1. cubic scandium(III) oxide, Cr interstitial (Crᵢ): DD-RSH-CAM (remark: a lower state may be missing; this method missed its lab check on levels) luminescence band width at room temperature for capture of a hole by the defect with charge +2 0.89 eV
2. wurtzite aluminium nitride (No. 186), Cr atom occupying an Al lattice site (Cr_Al): DFT-HSE06 (remark: this method missed its lab check on levels) PL band width W(300 K) for electron capture by the +1 state 0.71 eV
3. wurtzite CdS (P63mc), Ru on Cd's site: DFT-HSE06 PL band width W(300 K) for electron capture by the +2 state 0.39 eV
4. m-zirconium oxide, Na interstitial (Naᵢ): DD-RSH-CAM (remark: a lower state may be missing; this method missed its lab check on levels) luminescence band width at room temperature for capture of a hole by the defect with charge 0 0.60 eV
5. 3C-carborundum, K atom occupying a C lattice site (K_C): DFT-HSE06 (remark: a less sure level) luminescence band width at room temperature for capture of a hole by the defect with charge +2 0.32 eV
6. ordered Ga₀.₁₂₅Al₀.₈₇₅N (No. 8), Hf atom occupying a Ga lattice site (Hf_Ga), an ordered alloy: DFT-HSE06 (remark: this method missed its lab check on levels) luminescence band width at room temperature for capture of a hole by the defect with charge 0 0.70 eV
7. rutile magnesium difluoride, As interstitial (Asᵢ): DD-RSH-CAM (remark: a lower state may be missing; this method missed its lab check on levels) PL band width W(300 K) for electron capture by the +3 state 1.19 eV
8. cubic diamond (carbon), substitutional Cl impurity (Cl_C): DFT-HSE06 PL band width W(300 K) for electron capture by the +1 state 0.57 eV
9. rock-salt magnesium monoxide, vanadium atom occupying a Mg lattice site: DFT-HSE06 (remark: this method missed its lab check on levels) luminescence band width at room temperature for capture of a hole by the defect with charge 0 0.77 eV
10. alpha-aluminium oxide (No. 167), As atom occupying an O lattice site (As_O): DFT-HSE06 (remark: not checked against measurements) luminescence band width at room temperature for capture of a hole by the defect with charge -1 0.77 eV
11. cristobalite-like GeSe2 (I-42d), In on Ge's site: DD-RSH-CAM (remark: a lower state may be missing; a charge may not be stable; this method missed its lab check on levels) PL band width W(300 K) for electron capture by the 0 state 0.31 eV
12. B-tantalum(V) oxide, H interstitial (Hᵢ): DD-RSH-CAM (remark: a lower state may be missing; a charge may not be stable; not checked against measurements) luminescence band width at room temperature for capture of a hole by the defect with charge 0 0.68 eV
13. α-quartz SiO2 (P3221), Ag on Si's site: DFT-HSE06 luminescence band width at room temperature for capture of a hole by the defect with charge -2 0.72 eV
14. wurtzite zinc monoxide, Cu atom occupying a Zn lattice site (Cu_Zn): DD-RSH-CAM (remark: this method missed its lab check on levels) PL band width W(300 K) for electron capture by the +1 state 0.60 eV
15. 2H-WSe2 (P63/mmc), Ni on W's site: DD-RSH-CAM (remark: this method missed its lab check on levels) PL band width W(300 K) for electron capture by the 0 state 0.17 eV
16. γ-indium(II) selenide (No. 160), Ru interstitial (Ruᵢ): DFT-HSE06 (remark: a lower state may be missing; this method missed its lab check on levels) PL band width W(300 K) for electron capture by the +1 state 0.27 eV
17. B-Nb2O5 (C2/c), Sc on Nb's site: DD-RSH-CAM PL band width W(300 K) for electron capture by the -1 state 0.82 eV
18. tetragonal lead titanium oxide, Y atom occupying a Pb lattice site (Y_Pb): DD-RSH-CAM (remark: this method missed its lab check on levels) luminescence band width at room temperature for capture of a hole by the defect with charge 0 0.71 eV
19. Al₇BN₈ (No. 8), Ti atom occupying an Al lattice site (Ti_Al), an ordered alloy, on the 4b site with 4 N neighbours at a mean 1.90 Å: DD-RSH-CAM (remark: this method missed its lab check on levels) luminescence band width at room temperature for capture of a hole by the defect with charge 0 0.71 eV
20. rutile germanium oxide, B atom occupying a Ge lattice site (B_Ge): DD-RSH-CAM (remark: this method missed its lab check on levels) PL band width W(300 K) for electron capture by the 0 state 0.79 eV
21. InAl7N8 (Cm), C on Al's site, an ordered alloy, on the 4b site with 4 N neighbours at a mean 1.89 Å: DD-RSH-CAM (remark: this method missed its lab check on levels) luminescence band width at room temperature for capture of a hole by the defect with charge 0 0.69 eV
22. B3 aluminium arsenide, Nb atom occupying an Al lattice site (Nb_Al): DFT-HSE06 PL band width W(300 K) for electron capture by the +1 state 0.23 eV
23. rutile (titanium(IV) oxide), Pd interstitial (Pdᵢ): DFT-HSE06 (remark: a lower state may be missing; a charge may not be stable; this method missed its lab check on levels) luminescence band width at room temperature for capture of a hole by the defect with charge +3 0.71 eV
24. magnesium aluminium oxide spinel (No. 227), Mo atom occupying an Al lattice site (Mo_Al): DD-RSH-CAM PL band width W(300 K) for electron capture by the +1 state 0.80 eV
25. GeAsSe (No. 52), P interstitial (Pᵢ): DFT-HSE06 (remark: a lower state may be missing; this method missed its lab check on levels) PL band width W(300 K) for electron capture by the 0 state 0.27 eV
26. rhombohedral lithium metaniobate (No. 161), Ni atom occupying a Li lattice site (Ni_Li): DD-RSH-CAM (remark: this method missed its lab check on levels) PL band width W(300 K) for electron capture by the +2 state 0.72 eV
27. zinc-blende aluminum monophosphide (No. 216), Sb atom occupying an Al lattice site (Sb_Al): DFT-HSE06 luminescence band width at room temperature for capture of a hole by the defect with charge +1 0.34 eV
28. zinc-blende GaSb (F-43m), interstitial Ta: DD-RSH-CAM (remark: an unsure finite-size correction; a lower state may be missing; this method missed its lab check on levels) PL band width W(300 K) for electron capture by the +2 state 0.18 eV
29. rhombohedral YOF (R-3m), Mo on Y's site: DD-RSH-CAM PL band width W(300 K) for electron capture by the +2 state 0.84 eV
30. β-trisilicon tetranitride, Mg atom occupying a Si lattice site (Mg_Si): DFT-HSE06 PL band width W(300 K) for electron capture by the -1 state 0.70 eV
31. ordered Sc₀.₁₂₅Al₀.₈₇₅N (No. 8), Mg interstitial (Mgᵢ), an ordered alloy: DFT-HSE06 (remark: a lower state may be missing; the carriers may be the host's own; this method missed its lab check on levels) luminescence band width at room temperature for capture of a hole by the defect with charge +1 0.72 eV
32. wurtzite BeO (P63mc), interstitial Mo: DD-RSH-CAM (remark: a lower state may be missing; this method missed its lab check on levels) luminescence band width at room temperature for capture of a hole by the defect with charge +1 0.96 eV